Calculated properties

Q: What does PET-OMat-S (machine-learned potential) give for V₂HfTa₂C₅ [#71] (biaxial ε∥ = -1.6%, (010) plane)?
A: The E(ε) − E(0) is 11.43 meV/atom and the mean in-plane stress (negative in compression) is -11.23 GPa.

Q: What does r2SCAN+D4 give for AuAlO₂ [#123] (remark: doubtful)?
A: The average DOS within approximately ±0.2 eV of the Fermi level is 0.237 states/eV per atom.

Q: What does DFT-PBEsol give for TiSn3O8 [P2]?
A: The electron effective mass m* is 0.32 m_0.

Q: What does DFT-PBEsol give for TiTaSi₂ [#25]?
A: The volume per atom is 14.9 Å³/atom.

Q: What does GFN1-xTB (tight binding) give for SiGe₅ [#4]?
A: The lowest optical phonon frequency at Γ (imaginary shown as negative) is 54.46 cm^-1.

Task: estimate the PET-MAD-S 1.6 (machine-learned potential) result for Li₂GeMoS₆ [#148].
Answer: compression modulus 58 GPa

Task: estimate the DFT-PBE result for Be₂InN₂Cl [#187].
Answer: volume per atom 11.4 Å³/atom

Q: What does DFT-r2SCAN give for zinc-blende SiGe?
A: The calculated bandgap energy is 0.77 eV.
Experimentally, Si0.5Ge0.5 (alloy, amorphous) has an optical gap of 1.45 eV (film, hydrogenated a-Si,Ge:H, about 50 at.% Ge, glow discharge, Tauc plot).

Task: estimate the PET-OMat-S (machine-learned potential) result for Ba2FeNbO6 [P4/mmm] (remark: not the ground state).
Answer: volume per atom 14.0 Å³/atom

Q: What does DFT-PBE give for ScAl₃N₄ [#215] (in the unit cell of GaAl₃N₄)?
A: The calculated bandgap energy is 3.27 eV.

Q: What does LAK give for MoFe₂B₄ [#71] (uniaxial strain ∥ [001]: +1.5%) (remark: doubtful: the cells may be in different spin or electronic states, so their differences needn't come from the stated change)?
A: The net spin moment is 0.55 Bohr magnetons per atom.

Task: estimate the DFT-PBEsol result for Ti₄Si₃Ge [#69].
Answer: volume per atom 14.5 Å³/atom

Q: What does SevenNet-l3i5 (machine-learned potential) give for Ta₄V₂C₃N₃ [#189]?
A: The volume per atom is 10.4 Å³/atom.

Q: What does DFT-PBE give for SnGeSi₄N₈ [#6] (biaxial ε∥ = +3%, (001) plane)?
A: The lattice parameter along the a axis is 8.184 Å, the lattice parameter b is 3.130 Å, the unit-cell edge length c is 7.844 Å, the crystallographic density Dx is 3.995 g/cc, the mean distance to the closest neighbouring atom is 1.788 Å and the shortest Si–X distance (X in the first shell) is 1.728 Å.

Q: What does DFT (LDA) give for tetragonal spinel ZnV₂O₄ ([110] axis strained by +2.4%, remaining dimensions unchanged)?
A: The net spin moment is 0.00 Bohr magnetons per atom.

Q: What does DFT-PBEsol give for Pb2ZrTiO6 [Pmm2] (+0.75% biaxial strain in the (010) plane)?
A: The E(ε) − E(0) is 0.887 meV/atom and the mean in-plane stress (negative in compression) is 1.362 GPa.